Simulation summary

C3H3BrN2O3 in P21/m, at 6 GPa by CAM-B3LYP => calculated E_gap 6.78 eV
L12 PuAl3 by PBEsol+SOC (remark: not the ground state) => net spin moment 1.19 μB/atom
Mg2 Pb3 S3 Se2 in R-3m by r2SCAN => calculated E_gap 0.83 eV
ZrTi3Co2Ge2 in Pm by PET-OMat-S (machine-learned potential) => mean atomic volume 15.7 Å3/atom
AgGaS2 (silver gallium sulfide) in P3m1, -1.5% uniaxial strain along [11-20] by r2SCAN (remark: doubtful: the cells may differ in a second way, such as a distortion that only some of them made, so their differences needn't come from the stated change) => CBM effective mass 0.36 m_0
Al2GeSe in I-42d, -2.4% biaxial strain in the (001) plane, other dimensions held by PBEsol => harmonic average of the effective mass of holes over crystal directions 0.468 m_0, strain-induced change in total energy 12.56 meV/atom, mean in-plane stress σ∥ (positive = tensile) -3.597 GPa
C3H9ISn in P21/m, at 3 GPa by r2SCAN+D3(BJ) => mean atomic volume 10.7 Å3/atom
As2 Ga3 In1 P1 Sb1 in P1 by r2SCAN => CBM effective mass 0.05 m_0